{"compound": "potassium nitrite (KNO2)", "space_group": "P21/c", "system": "(010) face, 9.5 Å film", "method": "HSE06", "electron affinity χ [eV]": 1.95}